crystal; space group; case; theory; surface energy [J/m2]
Ca7Tl3O2; Cmmm; (100) surface; r²SCAN+rVV10; 0.88